First-principles data

When the gas-phase reaction Be(NEtMe)2 → BeH(NEtMe) + MeN=CHMe is calculated with ωB97M(2)//PBE0-D3(BJ) (remark: not checked against measurements; the saddle lies below the separated products), the ΔH‡ (298 K), one step is 158.9 kJ mol⁻¹. When the etch step (*O)2TiF2 + HF(g) + H2O(g) → (*O)TiF3 + *OH + H2O(g) (HF breaking the Ti-O back bond, with H2O as the proton's relay; once the site has reacted with 1 HF; Ti in place of the reacting Si atom; the site also has a dative bond to *OH) on (101) surface of α-cristobalite SiO2 with a single-silanol density of 4.9 nm⁻² (computational cell spanning 1.63 nm² in the surface plane) is calculated with r2SCAN+rVV10, the highest occupied orbital energy of the initial slab on the absolute vacuum scale is -8.30 eV, the E_LUMO − E_vac of the slab before reaction is -3.75 eV, the E_HOMO of the reacted slab (E_vac = 0, any gas product removed) is -8.03 eV and the E_LUMO − E_vac of the slab (after the step, any gaseous product desorbed) is -4.30 eV. We ran r2SCAN-D4//ωB97X-D3(BJ) on the reactant complex of the gas-phase protolysis Rh(C2H4)2Cp + HCl → Rh(C2H4)2Cl + CpH (2S+1 = 1) (remark: not checked against measurements) and found that its 298 K enthalpy referenced to the isolated reactants is -32.5 kJ mol⁻¹. When the reaction C4H10O3P* + H2 → BuPO3H2 + H* at a full inhibitor layer of butylphosphonic acid (bound by BuPO3H2 + OH* → PC4H10O3* + H2O; 4.5 per nm²) on hydroxylated m-ZrO2(-111) slab carrying 4.5 bridging OH per nm² (1.33 nm² surface unit cell, gas-phase pressure of 10 Pa) is calculated with transition-state theory on rev-vdW-DF2//r2SCAN+rVV10 (remark: r2SCAN+rVV10 missed its lab check on layers' densities and losses; an unconfirmed saddle; the reference surface relaxed to a lower form; the saddle may be that of another motion; with estimated vibrations), the k_B T² d ln k/dT for the reaction from the adsorbed state at 250 °C is 2.64 eV, the log10 of the forward rate constant from the adsorbed state (s⁻¹) at 250 °C is -14.8 and the log10 of the reaction probability per impingement at T = 250 °C is -28.1. We ran harmonic transition-state theory on rev-vdW-DF2 on the reaction TiBr4* + H* → TiBr3* + HBr* on Si-terminated C54-TiSi2(111) (remark: this method missed its lab check on barriers) and found that its log10 of the forward reaction rate per site in s⁻¹ at unit coverages and 200 °C is 0.8, its log10 of the forward reaction rate per site in s⁻¹ at unit coverages and 300 °C is 3.0, its log10 of the forward reaction rate per site in s⁻¹ at unit coverages and 400 °C is 4.6 and its 300 °C reverse rate constant per site at unit coverages, log10(k/s⁻¹) is 9.6. We ran DD-PBE0 on HSE06 geometries on interstitial H next to interstitial O in HfO2 [Pca21] (charge 0, spin 1/2, about C1 symmetry, nucleus: O with 2 O at 2.05 to 2.29 Å and 3 Hf at 2.08 to 2.22 Å, part of the defect and with the most spin) (remark: this charge is never the stable one; the electron may be partly the host's own) and found that its ¹⁷O hyperfine coupling (A_xx + A_yy + A_zz)/3 is -51.0 MHz, its ¹⁷O anisotropic hfi parameter (A∥ − a)/2 is -89.0 MHz, its ¹⁷O nuclear quadrupole coupling e²Qq/h is -8.11 MHz and its net unpaired spin inside the atomic Voronoi polyhedron is 0.544 electrons. When gaseous BMe(OtBu) (name: (tert-butoxo)(methyl)boron) is calculated with ωB97X-D3(BJ), the centre-to-ligand B–C distance is 1.570 angstrom, the interatomic distance d(B-O) is 1.336 angstrom and the θ_C-B-O is 123 °. We ran PBEsol on LuAg2 [I4/mmm] (r2SCAN structure) and found that its resistivity–mean free path product for transport along a, constant-λ approximation is 15.3 ×10⁻¹⁶ Ω m², its ρ₀λ product along c (constant mean free path approximation) is 16.9 ×10⁻¹⁶ Ω m² and its ρ·λ (constant-MFP model, with ρ taken as 3/Tr σ) is 15.8 ×10⁻¹⁶ Ω m². We ran r2SCAN + T-matrix and Boltzmann transport on Cd replacing Al in α-Al2O3 (1E20 defects/cc, defect charge -1, free-carrier scattering off) (remark: this method missed its lab check on dopants that give free carriers; the defect's scattering is probably a little low) and found that its average rate of phonon scattering by defects at 2 THz is 1.9 ns⁻¹, its average rate of phonon scattering by defects at 3 THz is 54 ns⁻¹, its average rate of phonon scattering by defects at 4 THz is 240 ns⁻¹, its average rate of phonon scattering by defects at 6 THz is 92 ns⁻¹, its average rate of phonon scattering by defects at 8 THz is 100 ns⁻¹ and its average rate of phonon scattering by defects at 12 THz is 160 ns⁻¹. When an isolated pair of neutral Si and Re atoms (lowest electronic state found, spin-unrestricted) is calculated with scalar-relativistic r2SCAN, the ⟨S²⟩ at 0.6 Å is 0.76, the ⟨S²⟩ at 0.7 Å is 0.77, the ⟨S²⟩ at 0.8 Å is 0.77, the ⟨S²⟩ at 0.9 Å is 0.76, the ⟨S²⟩ at 1 Å is 0.76 and the ⟨S²⟩ at 1.1 Å is 0.76. We ran HSE06 on hydrogen interstitial near the heterointerface of an amorphous HfO2 film on amorphous InGaZn4O7 (z = 2.7 Å into a-HfO2 (z = 0 at interface 1), nearest bonded atoms 1 O at q = +1, 1 Ga and 1 Zn at q = -1) (remark: one site in one model) and found that its integrated spin density in charge state +1 is 0.00 μ_B, its shortest bond length of the H atom, to O, charge state +1 is 0.966 angstrom and its Q(H) from IAO analysis, charge state +1 is 0.37 e. We ran r2SCAN-D4/SMD//B3LYP-D4 on Si–O bond breaking mediated by two HF in the SiO2 model compound Si(OH)3-OSi(OH)3 in water (associative route in 1 M pre-associated etchant with 3 extra explicit solvent waters) (remark: this method missed its lab check) and found that its Gibbs energy of activation at 25 °C taken as the largest increase from the reactants or any preceding minimum is 42.7 kJ mol⁻¹ and its lg(k/s⁻¹) per bond from Eyring theory at 25 °C and c(preassociated etchant) = 1 mol/L is 5.3. We ran ωB97M-V//ωB97X-D3(BJ) on the gas-phase dissociation Ru(allyl)I(CO)⁺ → Ru(allyl)(CO)⁺ + I (remark: not checked against measurements) and found that its dissociation energy D_0 is 1.67 eV. We ran HSE06 on a defect pair of Ga replacing Al and O replacing N in wurtzite AlN [P63mc] (most favourable atomic arrangement for each defect charge) (remark: not checked against measurements) and found that its relaxation volume in charge state -1 with the Fermi level at the valence band maximum is 6.6 Å^3, its trace of the relaxation volume tensor for q = -1, E_F at the CBM is -0.4 Å^3, its ∂E^f/∂ε_biax, (001) plane, tensile ε > 0, q = -1, E_F = VBM is -205 meV/%, its rate of change of the formation energy with uniaxial-stress tensile strain along [100], q = -1, Fermi energy at the valence band edge, lowest value over orientations is -90 meV/% and its maximum strain derivative of the defect formation energy over orientations, uniaxial tension along [100], charge state -1, Fermi level at the VBM is -39 meV/%. We ran PBE0-D3(BJ)/SMD//B3LYP-D4 with no outer waters on the aqueous conversion of [Fe(NH3)6]²⁺ (octahedral, quintet) to [Fe(NH3)6]²⁺ (octahedral, singlet) (remark: not checked against measurements) and found that its standard Gibbs energy difference (products − reactants) at 25 °C is 84.1 kJ mol⁻¹. When V_O–F complex near the a-SiO2/a-InGaZnO4 interface, model 2 (1.7 Å from interface 1 on the amorphous SiO2 side) is calculated with HSE06 (remark: one site in one model; a nearby site is lower; a lower state of another sort isn't counted; not checked against measurements), the binding energy of F relative to interstitial F at 5.4 Å into the amorphous SiO2, positive for bound, E_F at the a-InGaZnO4 CBM is 3.77 eV. When the aqueous conversion of [In(C3H3O4)(H2O)5]²⁺ (octahedral, singlet, ligand bound by 1 carboxyl O, protonated at carboxyl O) to [In(C3H3O4)(H2O)4]²⁺ (octahedral, singlet, ligand bound by 2 carboxyl O, protonated at carboxyl O) (balanced by liquid water; ligand, in any protonation state: malonate) is calculated with PBE0-D3(BJ)/SMD//B3LYP-D4 with no outer waters (remark: not checked against measurements), the standard Gibbs energy difference (products − reactants) at 25 °C is 11.9 kJ mol⁻¹. When H3PO4(aq) + GeF(OH)2(OSiH3)(aq) → P(O)(OH)2(OGeF(OH)2)(aq) + SiH3(OH)(aq) (undissociated solutes at 1 mol L⁻¹ in pure water, no explicit solvent molecules) is calculated with DLPNO-CCSD(T)/CBS//B3LYP-D4 plus ωB97M-V/SMD solvation (remark: checked against only a few measurements), the Gibbs free energy change for the reaction at 25 °C is 8.2 kJ mol⁻¹. When a Zn atom (neighbours O at 1.87, 1.96, 2.05 and 2.08 Å; nearest metal Ga at 2.79 Å; 2.65 Å from the defect) at interstitial H (charge +1; as a hydroxyl; nearest metals Ga at 2.5 Å, Zn at 2.6 Å, Zn at 2.6 Å, Zn at 2.7 Å and Zn at 2.7 Å) in a-In–Ga–Zn–O with cation ratio In:Ga:Zn = 1:3:2 is calculated with LAK on r2SCAN geometries (remark: such values missed their lab check; a learned potential made the glass), the ⁶⁷Zn C_Q is -29.0 MHz and the quadrupolar asymmetry is 0.22. When the reaction CH3O3S* + H* → MeSO3H at a full inhibitor layer of methanesulfonic acid (bound by MeSO3H + NH2* → CH3SO3* + NH3; 3.4 per nm²) on NH2/NH-terminated amorphous Si3N4 (4.3 NH2/nm², 4.3 NH/nm²) (cell footprint 1.16 nm²) is calculated with rev-vdW-DF2//r2SCAN+rVV10 (remark: r2SCAN+rVV10 missed its lab check on layers' densities and losses; a lower path may exist; its edge-sharing tetrahedra may be unusually reactive; one patch of a glass that a learned potential made; the slab has a lower form), the activation barrier is 3.01 eV. When S replacing O in c-In2O3 (charge +2, atom: S with 1 O at 1.68 Å and 3 In at 2.37 to 2.63 Å, part of the defect) is calculated with HSE06 ΔSCF on r2SCAN geometries (remark: such values missed their lab check, which had only other elements), the S 2p core-level binding energy shift relative to substitutional S on the O site in charge state 0 is 3.02 eV. We ran harmonic transition-state theory on r2SCAN+rVV10//rev-vdW-DF2 on the reaction CH2CHC(O)CHCHCHC* → CH2CHC(O)CHCCHC* + H* on Ni(111) (remark: the same calculation in rev-vdW-DF2 missed its lab check on barriers) and found that its 300 °C reverse rate constant per site at unit coverages, log10(k/s⁻¹) is 7.8. We ran RPBE on the Sc-rich antiphase boundary on (1 0 0) with displacement vector 1/2[1 -1 0] in L12 Al3Sc (remark: not checked against measurements) and found that its APBE at the chemical potential of elemental Al is 0.892 J/m^2. When wurtzite-type Al0.75Sc0.25N with yttrium substituted on 8.33% of the cation sites ((0001)-oriented film at -3% epitaxial strain, biaxial, one Al32Sc12Y4N48 special quasirandom structure, uniform switching through the hexagonal layered (h-BN-type) phase) is calculated with PBEsol, the ½ΔP on switching, c-axis component is 126.0 μC/cm2. We ran PBE0-D3(BJ)//ωB97X-D3(BJ) on gaseous VBr3 (name: vanadium tribromide) (remark: the singlet is spin-contaminated, so the true gap is probably about twice this) and found that its singlet energy relative to the triplet (without ZPE) is 0.41 eV. We ran PBE0-D3(BJ)/SMD//B3LYP-D4 on the aqueous reaction H2O + [Al(OH)3(NH2)]⁻ → NH3 + [Al(OH)4]⁻ (undissociated molecules at 1 mol/L in pure water, no explicit solvent) (remark: checked against only a few measurements) and found that its Gibbs free energy change for the reaction at 25 °C is -73.1 kJ mol⁻¹. We ran HSE06 ΔSCF on r2SCAN+rVV10 geometries on a Cl atom (in BCl2; bonded to B) of reacted BCl3 (split into BCl2 (on O and Zn) and Cl (on Ga)) on clean amorphous InGaZnO4 surface (at a coverage of 0.86/nm²) (remark: its lab check passed, but had no case like this; one small patch, and a learned potential made the glass; other products may be lower) and found that its Cl 2p3/2 BE (vs. E_vac of the adsorbate-free surface, one-point calibration to experiment) is 205.96 eV. We ran harmonic transition-state theory on optB88-vdW//rev-vdW-DF2 on the reaction Al(iPr-amd)(CH3)* → Al(iPr-amd)* + CH3* on Cu(111) (iPr-amd: N,N'-diisopropylacetamidinate) (remark: the same calculation in rev-vdW-DF2 missed its lab check on barriers) and found that its decadic logarithm of the forward rate coefficient in s⁻¹ at 200 °C is 5.2, its decadic logarithm of the forward rate coefficient in s⁻¹ at 300 °C is 6.6, its decadic logarithm of the forward rate coefficient in s⁻¹ at 400 °C is 7.6 and its 300 °C reverse rate constant per site at unit coverages, log10(k/s⁻¹) is 10.8. We ran rev-vdW-DF2 on the band of the bend of CH bonded to three Si (4 modes per cell) at the reacting site before the step H* + H* → H2(g) (at two neighbouring atoms of a step's edge (C-H and C-H); with very narrow terraces) on hydrogen-covered (0001) face of 4H-SiC with bilayer-height steps (cell covering 2.6 square nanometres) (remark: not checked against measurements) and found that its out-of-plane IR intensity per cell is 21 km/mol. When perovskite SrHfO3 ((001) film at +2% biaxial strain, space group Pnma, pseudocubic axes a ≤ b) is calculated with LDA (remark: not checked against measurements), the lattice parameter along the a axis is 4.117 angstrom, the lattice constant b is 4.117 angstrom, the c is 3.985 angstrom, the V/f.u. is 67.56 Å^3 and the average bond angle at anions shared by neighboring octahedra is 156.5 °. We ran r2SCAN on an O vacancy in a stack of monoclinic HfO2(001) between Ti3AlC(001) electrodes (2.0 Å from the electrode's outer plane at interface 2, at a site bonded to 1 Al + 2 Hf, 7.5×10¹³ per cm²) (remark: one site in one model) and found that its Bader electrons gained by the electrode from the defect is 0.63 and its d_min(Al–Hf) across the vacancy is 3.17 angstrom. We ran r2SCAN on r2SCAN+rVV10 geometries on a free-standing (110) film of 4 cation layers cut from rutile (P42/mnm) GeO2 (2×1 cell, with 1 H2O taken up on each face per 36 Å² cell) (remark: not checked against measurements; sensitive to the arrangement of H) and found that its size of the vacuum-level shift from one face to the other is 0.00 eV.